Simulation summary

aminated m-HfO<sub>2</sub>(001) with 3.8 bridging NH<sub>2</sub>/nm² and 3.8 bridging OH/nm², reaction [C6H6N]* + MoO2Cl2 → Cl* + [C6H6N]MoO2Cl at a full inhibitor layer of aniline (bound by aniline + NH2* → C6H6N* + NH3; 3.8 per nm²), less one molecule per cell,, cell footprint 1.06 nm² | optB88-vdW//r²SCAN+rVV10 (remark: not checked against measurements; the slab has a lower form) | ΔE<sub>rxn</sub> (separated reactants → separated products): 0.52 eV
(111) face of TiN with a complete NH adlayer in the bulk-continuation nitrogen sites, reaction Mo(CO)6 → Mo(CO)5* + CO, cell footprint 0.93 nm² | rev-vdW-DF2//r²SCAN+rVV10 (remark: not checked against measurements) | energy of the adsorbed products relative to the separated reactants: 0.56 eV | ΔE<sub>rxn</sub> (separated reactants → separated products): 0.75 eV | energy required to desorb the gaseous product: 0.19 eV